{"formula": "Ag", "case": "(0001) slab, thickness ~7 Å, Cu replacing the outermost Ag atoms", "xc": "r2SCAN meta-GGA", "work function φ [eV]": 4.51}
{"formula": "(100) tetragonal LaPd₂Ge₂ surface", "sg": "No. 139", "case": "thickness t = 8.8 Å", "xc": "GGA-PBE", "work function φ [eV]": 3.97}
{"formula": "(110) tetragonal AgSn₂ surface", "sg": "No. 139", "case": "thickness t = 6.8 Å", "xc": "GGA-PBE", "work function φ [eV]": 4.24}
{"formula": "InAlSTe₂", "case": "two-dimensional (2D) nanosheet", "xc": "r2SCAN meta-GGA", "remark": "doubtful", "work function φ [eV]": 5.59}
{"formula": "(0001) hexagonal Cu₃Ga surface", "sg": "No. 194", "case": "thickness t = 8.5 Å", "xc": "r2SCAN meta-GGA", "work function φ [eV]": 4.81}
{"formula": "(100) tetragonal Ta₂Se surface", "sg": "No. 129", "case": "thickness t = 6.7 Å", "xc": "r2SCAN meta-GGA", "work function φ [eV]": 3.97}
{"formula": "(010) C54-TiSi₂ surface", "case": "thickness t = 6.1 Å", "xc": "GGA-PBE", "work function φ [eV]": 4.68, "experimental value": "TiSi2 (Fddd): work function 4 eV"}
{"formula": "trigonal NbSSe", "sg": "No. 164", "case": "two-dimensional (2D) nanosheet, 3 ML", "xc": "DFT-LDA", "remark": "doubtful", "work function φ [eV]": 6.13}
{"formula": "(112̄0) rhombohedral TaNbCN surface", "sg": "No. 160", "case": "thickness t = 6.3 Å", "xc": "GGA-PBE", "work function φ [eV]": 3.87}
{"formula": "(100) tetragonal Ge₂Si₅C surface", "sg": "No. 82", "case": "thickness t = 7.9 Å", "xc": "GGA-PBE", "work function φ [eV]": 4.65}
{"formula": "HfNbCN", "sg": "R3m", "case": "(11-20) surface, 4.7 Å film", "xc": "DFT-LDA", "work function φ [eV]": 4.01}
{"formula": "Ni2GeSi", "sg": "P21", "case": "(001) surface, 13.7 Å film", "xc": "GGA-PBE", "work function φ [eV]": 4.60}
{"formula": "Cu₃Sn", "case": "(0001) slab, thickness ~8 Å, Rh replacing the outermost Sn atoms", "xc": "GGA-PBE", "work function φ [eV]": 4.86}
{"formula": "(110) CsCl-type LiPb surface", "case": "thickness t = 5.0 Å", "xc": "GGA-PBEsol", "work function φ [eV]": 3.40}
{"formula": "K", "sg": "Im-3m", "case": "(110) surface, 14.9 Å film", "xc": "r2SCAN meta-GGA", "work function φ [eV]": 2.37, "experimental value": "work function 2.39 eV (single crystal, (110) face)"}
{"formula": "(110) cubic NiMg surface", "sg": "No. 221", "case": "thickness t = 10.6 Å", "xc": "GGA-PBEsol", "work function φ [eV]": 4.09}
{"formula": "ScAg", "case": "(110) slab, film thickness ~7 Å", "xc": "r2SCAN meta-GGA", "work function φ [eV]": 3.61}
{"formula": "monoclinic NbWSe₄", "sg": "No. 8", "case": "two-dimensional (2D) nanosheet, 1 monolayer", "xc": "PBE+D3(BJ)", "work function φ [eV]": 5.32}
{"formula": "HfPtSi", "sg": "Pnma", "case": "(110) surface, 6.7 Å film", "xc": "GGA-PBE", "work function φ [eV]": 4.16}
{"formula": "(101̄1) hexagonal Hf₃Sb₂S₃ surface", "sg": "No. 189", "case": "thickness t = 10.0 Å", "xc": "r2SCAN meta-GGA", "work function φ [eV]": 5.23}
{"formula": "(001) B20 CoSi surface", "sg": "No. 198", "case": "thickness t = 11.1 Å", "xc": "GGA-PBEsol", "work function φ [eV]": 4.61, "experimental value": "CoSi (P213): work function 4.87 eV (polycrystal)"}
{"formula": "YSb", "case": "(001) slab, film thickness ~12 Å", "xc": "GGA-PBEsol", "work function φ [eV]": 4.17}
{"formula": "tetragonal WSi2", "sg": "I4/mmm", "case": "(001) surface, 7.9 Å film", "xc": "r2SCAN meta-GGA", "work function φ [eV]": 4.63, "experimental value": "WSi2 (I4/mmm): work function 4.62 eV"}
{"formula": "Mg2SnSiN4", "sg": "I-4", "case": "(100) surface, 7.1 Å film", "xc": "PBE+D3", "remark": "doubtful: the cells may differ in a second way, such as a distortion that only some of them made, so their differences needn't come from the stated change", "work function φ [eV]": 5.43}
{"formula": "(110) fluorite-type CoSi₂ surface", "case": "thickness t = 7.5 Å", "xc": "GGA-PBE", "work function φ [eV]": 4.79, "experimental value": "CoSi2 (Fm-3m): work function 4.4 eV"}
{"formula": "CoAl", "case": "(001) slab, approximately 12 Å thick, indexed in the unit cell of the ordered structure", "xc": "r2SCAN meta-GGA", "remark": "doubtful", "work function φ [eV]": 4.47}
{"formula": "(110) body-centered cubic Ta surface", "case": "thickness t = 7.0 Å", "xc": "DFT-LDA", "work function φ [eV]": 4.98, "experimental value": "work function 4.8 eV (bcc, single crystal, (110) face, thermionic emission)"}
{"formula": "Co", "case": "(0001) slab, thickness ~14 Å, Ir replacing the outermost Co atoms", "xc": "WC", "work function φ [eV]": 5.66}
{"formula": "WMo2AlN4", "sg": "Cm", "case": "(010) surface, 4.6 Å film", "xc": "GGA-PBE", "work function φ [eV]": 3.61}
{"formula": "(100) orthorhombic IrNiGeSi surface", "sg": "No. 31", "case": "thickness t = 7.1 Å", "xc": "WC", "work function φ [eV]": 4.80}
{"formula": "(001) tetragonal HfSnSe₄ surface", "sg": "No. 88", "case": "thickness t = 6.9 Å", "xc": "GGA-PBE", "work function φ [eV]": 5.96}
{"formula": "(0001) dhcp Al surface", "case": "thickness t = 11.8 Å", "xc": "SCAN", "work function φ [eV]": 4.10, "experimental value": "Al (Fm-3m): work function 4.25 eV"}